Simulation summary

formula & space group & system & functional & remark & electron affinity [eV] \\
\hline
pyrochlore Sn2Ho2O7(110) & - & half a plane of O termination above half a plane of HoSn, half a plane of O and HoSnO3, from the bulk band edges & DFT (r2SCAN) & 4f levels left out & 2.91 \\
IrNbS4(001) & Pmn2_1, orthorhombic & S termination above S, S, S and Nb2Ir2, from the bulk band edges & hybrid DFT (HSE06) & - & 5.52 \\
WTaO5(11-2) & C2/c, monoclinic & O termination above O, O and Ta2W2O4, from the bulk band edges & r2SCAN+U & - & 5.19 \\
InAgSeS(11-1) & Cc, monoclinic & S termination above In, from the bulk band edges & hybrid DFT (HSE06) & - & 5.07 \\
ordered CdSn0.5Si0.5As2(110) & I-4, tetragonal & As termination above CdSn, from the bulk band edges & hybrid DFT (HSE06) & - & 4.33 \\
Al3AgAs2Se2(001) & P-4m2, tetragonal & half a plane of Ag termination above Se, from the bulk band edges & DFT (r2SCAN) & - & 3.39 \\
Ba2Ta6O21Te2(20-1) & C2/m, monoclinic & half a plane of O termination above 3 O, from the bulk band edges & DFT (r2SCAN) & - & 3.56 \\
K3HSe2O8(20-1) & C2/c, monoclinic & half a plane of H termination above O, from the bulk band edges & DFT (r2SCAN) & - & 2.83 \\
SbAsSe3(012) & P2_1/m, monoclinic & Se termination above Se and Sb, from the bulk band edges & hybrid DFT (HSE06) & - & 4.76 \\
V3LaO9(010) & P2_1/m, monoclinic & O termination above V, from the bulk band edges & hybrid DFT (HSE06) & - & 4.60 \\
CdI2-type VI2 & P-3m1 & (01-13) surface, ending in I over V, from the bulk band edges & r2SCAN+U+rVV10 & - & 2.77 \\
SrSiO3 & P212121 & (010) surface, ending in O over O, from the bulk band edges & DFT (r2SCAN) & - & 2.60 \\
ordered AgIn0.5Ga0.5Te2(001) & I-4, tetragonal & half a plane of AgGa termination above 2 Te, from the bulk band edges & hybrid DFT (HSE06) & - & 3.67 \\
Bi4Sr8OF2(001) & I4/mmm, tetragonal & Sr termination above Bi, from the bulk band edges & hybrid DFT (HSE06) & - & 1.74 \\
Mo4Y2O15(011) & P2_1/c, monoclinic & O termination above 2 O, from the bulk band edges & DFT (r2SCAN) & - & 4.38 \\
BaIn2P2 & P21/m & (10-1) surface, ending in In over 2 P, from the bulk band edges & r2SCAN+rVV10 & - & 3.01 \\
LaCuMgSe3 & P21/m & (001) surface, ending in Se over MgSe, from the bulk band edges & hybrid DFT (HSE06) & - & 4.04 \\
V2CuAg2BaO8(001) & P-1, triclinic & half a plane of Cu termination above O, O, Ag, O, V, O and Ba, from the bulk band edges & DFT (r2SCAN) & - & 4.74 \\
ordered Hf0.75Zr0.25O2(102) & P-1, triclinic & 4 O termination above 2 O, from the bulk band edges & hybrid DFT (HSE06) & - & 1.42 \\
tetragonal Pb2CsCl5(001) & I4/mcm, tetragonal & half a plane of Cs termination above 2 Cl, from the bulk band edges & r2SCAN+rVV10 & - & 1.32 \\
C14H13AgBF4N5(001) & P-1, triclinic & H (out of CH) termination above H (out of AgH), Ag (out of AgH), C (out of CH) and C, from the bulk band edges & hybrid DFT (HSE06) & - & 2.55 \\
W2CuBiO8(010) & P-1, triclinic & half a plane of BiCu termination above O, from the bulk band edges & hybrid DFT (HSE06) & - & 2.09 \\
orthorhombic CaCsI3(010) & Pnma, orthorhombic & half a plane of CsI termination above I, from the bulk band edges & hybrid DFT (HSE06) & - & 1.21 \\
HfMgO3(0001) & R-3, rhombohedral & Mg termination above 3 O, from the bulk band edges & hybrid DFT (HSE06) & - & 0.02 \\